Simulation summary

Crystal, Symmetry, Method, Result
Pb2TiRuO6 (lead titanium ruthenium oxide), "I4/m, No. 87", DFT (PBE), D(E) averaged from about 0.2 eV below to about 0.2 eV above EF 0.601 states/eV per atom
ordered W0.25Mo0.75S0.75Se1.25, "P3m1, No. 156", GLLB-SC, harmonic mean of the directional hole effective masses 0.988 m0
Mg2ZnSi2 (magnesium zinc silicide), "P2/c, No. 13", PET-OMAD-S (machine-learned potential), formation energy 0.05 eV per atom
NaHTi2O5, "Cm, No. 8", PBE+D3(BJ), atomic volume 11.4 Å^3/atom